At the HSE06 level, copper vanadium fluoride (CuV₂F₁₂) (space group P1̄) shows a calculated band gap of 3.49 eV.